AlN(10-10), with one OH on each top Al and one H on each top N, after adsorbing 8.6 HCl per nm², removal of one surface atom as AlCl3(g), in-plane supercell area: 0.93 nm2 / RPBE//r²SCAN+rVV10 (remark: not checked against measurements; a rebuilt layer, which a real surface needn't reach; an upper bound; the starting surface has a lower form) / removal energy at the easiest site found, with any ligands taken from the surface 1.03 eV
amorphous In-Ga-Zn oxide (In:Ga:Zn = 1:3:2), O atom (bonded to 2 In and 1 Ga; 3.95 Å from the defect) at an O vacancy (charge 0; the missing O was bonded to 1 In, 1 Ga and 1 Zn; nearest metals Zn at 1.7 Å, In at 2.0 Å, Ga at 2.6 Å, Zn at 3.2 Å and Ga at 3.6 Å) / HSE06 on r²SCAN geometries (remark: such values missed their lab check; a learned potential made the glass) / ¹⁷O C_Q 3.99 MHz
(2×1)-reconstructed Si(100) with OH/H-capped dimers (one of each per dimer), every OH on the same side of the row, etch step (*Si)2(*SiH)Si(OH) + H2O(g) → (*Si)2Si(OH)2 + *SiH2 (H2O breaking the Si-Si dimer bond), in-plane supercell area: 1.18 nm2 / r²SCAN+rVV10 / ZPE correction to the activation energy from the adsorbed state -0.05 eV / zero-point vibrational energy correction to the TS energy, with separated reactants as the zero of energy 0.06 eV / change in zero-point energy on adsorption, before reaction 0.11 eV / zero-point energy correction to the reaction energy, from separated reactants to product 0.01 eV
silicon dangling bond backed by one atom each of germanium, oxygen and silicon with added sulfur close to where HfO2/SiO2 meets Si0.75Ge0.25(001) strained to silicon, 0.6 Å into the Si0.75Ge0.25 from interface 1, its upper (001) face against SiO2 / HISS (remark: one site in one model; the site was built around H, so may be tight; a lower structure may be missing; the passivant also bonds to other atoms; the defect moves or rebonds away from this site; not checked against measurements) / energy gain on capture of a free S atom (positive if bound) without change of the charge state +1 3.50 eV / binding energy of S in the p-type limit (EF at the Si0.75Ge0.25 VBM, free-atom reference, positive if bound) 3.50 eV
gaseous C2H5Cl⁻, doublet, in loosely held pieces, anion of: chloroethane / ωB97X-D3(BJ) / Hirshfeld atomic charge of Cl -0.87 e / Hirshfeld spin population on the Cl atom 0.01
breaking of the Ge-O bond in a cluster model of GeO2, Ge(OH)F2-OGe(OH)3, by aqueous H2O2 along a pathway that preserves the latter's O-O bond, with 3 extra explicit water molecules and 1 M etchant, via an associative route / ωB97M-V/C-PCM//B3LYP-D4 (remark: this method missed its lab check) / free energy of the pre-reaction complex with respect to the isolated reactants at 25 °C 16.1 kJ mol⁻¹ / ΔG‡(TS1) vs. separated reactants (Ge–O formation, 25 °C) 19.3 kJ mol⁻¹ / ΔG for forming the first intermediate, an adduct, from the separate reactants at 25 °C 8.0 kJ mol⁻¹ / ΔG(separated reactants → transition state 2) for forming the Ge–O bond at 25 °C 23.8 kJ mol⁻¹ / relative free energy at 25 °C of the adduct formed as the second intermediate, with the sum of the isolated reactants set to zero 9.5 kJ mol⁻¹ / TS3 free energy referenced to the free reactants (H transfer, 25 °C) 14.1 kJ mol⁻¹
TiO2 in the rutile structure with Al on 1 of the Ti sites and H on 1 of the interstitial sites in 8 formula units, lowest-energy site configuration examined, film of (001) orientation biaxially strained to -2%, P1 space group, axes as in ideal rutile with b ≥ a / DFT-LDA (remark: not checked against measurements) / lattice parameter a 4.375 Å / length of lattice vector b 4.523 Å / lattice parameter c 2.951 Å / cell volume per formula unit 29.19 Å3 / maximum angular distortion of the unit cell from 90° 0.7 °
HCOOH on bare C-type (bixbyite) Y2O3(111), adsorbed as the whole molecule, 0.52 per square nanometre / RPBE-D3//r²SCAN+rVV10 (remark: at best metastable, as a reacted form is lower in r2SCAN+rVV10) / adsorption energy E_ads (negative = exothermic) -1.08 eV
CHCHCHCH(C)O* dissociation to CHCCHCH(C)O* + H* at the (111) surface of molybdenum / r²SCAN+rVV10//rev-vdW-DF2 (remark: not checked against measurements) / ΔrE for separately adsorbed species 0.00 eV
Al2 Mg1 [I41/amd], r2SCAN-relaxed structure / LAK + Boltzmann transport with a constant mean free path (remark: not checked against measurements) / [ρ(B) − ρ(0)]/ρ(0) (orbital, B ⊥ J, mean of three axes, Bλ = 100 T nm) 7.5 % / [ρ(B) − ρ(0)]/ρ(0) (orbital, B ⊥ J, mean of three axes, Bλ = 1000 T nm) 110 % / longitudinal orbital MR (three-axis average, field × mean free path = 100 T nm) 4.4 % / longitudinal orbital MR (three-axis average, field × mean free path = 1000 T nm) 48 %
RuOCl2⁻(g) → RuOCl(g) + Cl⁻(g) / ωB97M-V//ωB97X-D3(BJ) (remark: not checked against measurements; a ground state's spin is unsure) / E_diss at 0 K 3.00 eV
clean (0001) surface of ruthenium, reaction CoCp(CO)2 → C7H4CoO2* + H* (by C-H scission; CoCp(CO)2 = dicarbonyl(cyclopentadienyl)cobalt) at a full inhibitor layer of (dimethylamino)trimethylsilane (bound by SiMe3(NMe2) → SiC5H14N* + ½ H2; 1.9 per nm²), 1.57 nm² periodic slab model / r²SCAN+rVV10 (remark: the inhibitors move aside, over an unknown barrier) / Bader charge of the reacting Ru atom at the transition state 0.08 e / Bader charge of the reacting C atom at the transition state -0.27 e / Bader charge of the reacting H atom at the transition state 0.00 e